With r2SCAN meta-GGA, we obtain for InZn2Ti5 (space group I4/mmm, #139) a log moment slope with log volume of 1.90 and a hydrostatic bulk modulus of 110 GPa.
Calculations on YB (space group P4/mmm, #123) with r2SCAN meta-GGA yield a log moment slope with log volume of 0.97 and a hydrostatic bulk modulus of 70.6 GPa.
With r2SCAN meta-GGA, we obtain for Mo3V2Ti2 (space group R-3m, #166) a log moment slope with log volume of 3.32 and a hydrostatic bulk modulus of 175 GPa.
Calculations on Co7Zr4Si6 (space group Im-3m, #229) with r2SCAN meta-GGA yield a log moment slope with log volume of 4.44 and a hydrostatic bulk modulus of 189 GPa.
With r2SCAN meta-GGA, we obtain for CuTi5Sb2 (space group I4/mcm, #140) a log moment slope with log volume of 6.73 and a hydrostatic bulk modulus of 121 GPa.
Calculations on CoPd2Se2 (space group Ibam) with r2SCAN meta-GGA yield a log moment slope with log volume of 6.17 and a hydrostatic bulk modulus of 108 GPa.
Calculations on IrMn3 (space group P63/mmc, #194) with r2SCAN meta-GGA yield a log moment slope with log volume of 0.65 and a hydrostatic bulk modulus of 134 GPa.
Calculations on AgMgY3 (space group Cmcm, #63) with r2SCAN meta-GGA yield a log moment slope with log volume of 0.13 and a hydrostatic bulk modulus of 50.0 GPa.
With r2SCAN meta-GGA, we obtain for NiCe2B10 (space group Pbam, #55) a log moment slope with log volume of 4.36 and a hydrostatic bulk modulus of 176 GPa.
Calculations on GeV4Se8 (space group I-4m2, #119) with r2SCAN meta-GGA yield a log moment slope with log volume of 0.31 and a hydrostatic bulk modulus of 57.6 GPa.
Calculations on W3O8 (space group Pbam, #55) with r2SCAN+U yield a log moment slope with log volume of 1.34 and a hydrostatic bulk modulus of 183 GPa.
With r2SCAN meta-GGA, we obtain for TiFeIrIn (space group F-43m) a log moment slope with log volume of 1.45 and a hydrostatic bulk modulus of 166 GPa.
With r2SCAN meta-GGA, we obtain for BiTi3Hf (space group C2/m, #12) a log moment slope with log volume of 3.79 and a hydrostatic bulk modulus of 97.6 GPa.
Calculations on SrLa5Sn3 (space group P63/mcm) with r2SCAN meta-GGA yield a log moment slope with log volume of 0.98 and a hydrostatic bulk modulus of 45.1 GPa.
With r2SCAN meta-GGA, we obtain for FeNiPt6 (space group P4/mmm) a log moment slope with log volume of 0.96 and a hydrostatic bulk modulus of 244 GPa.
With r2SCAN meta-GGA, we obtain for RuCuAgF6 (space group P42nm, #102) a log moment slope with log volume of 0.29 and a hydrostatic bulk modulus of 69.7 GPa.
Calculations on Ga2ZnIr4Fe (space group P4/mmm, #123) with r2SCAN meta-GGA yield a log moment slope with log volume of 0.30 and a hydrostatic bulk modulus of 250 GPa.
With r2SCAN meta-GGA, we obtain for Al3Zr5 (space group I4/mcm, #140) a log moment slope with log volume of 1.00 and a hydrostatic bulk modulus of 107 GPa.
Calculations on AlCo4S8 (space group F-43m, #216) with r2SCAN meta-GGA yield a log moment slope with log volume of 0.13 and a hydrostatic bulk modulus of 85.8 GPa.
With r2SCAN+rVV10, we obtain for PtNiBa2 (space group R3m, #160) a log moment slope with log volume of -0.50 and a hydrostatic bulk modulus of 21.4 GPa.
Calculations on Ti6MoCo (space group I4/mmm) with r2SCAN meta-GGA yield a log moment slope with log volume of 3.22 and a hydrostatic bulk modulus of 117 GPa.
With r2SCAN meta-GGA, we obtain for FeZrSi2 (space group Cmce, #64) a log moment slope with log volume of 3.87 and a hydrostatic bulk modulus of 137 GPa.
Calculations on NiCoFeTa (space group Pmmm, #47) with r2SCAN meta-GGA yield a log moment slope with log volume of 1.60 and a hydrostatic bulk modulus of 225 GPa.
With r2SCAN meta-GGA, we obtain for Ti3S (space group P42/n, #86) a log moment slope with log volume of 13.1 and a hydrostatic bulk modulus of 149 GPa.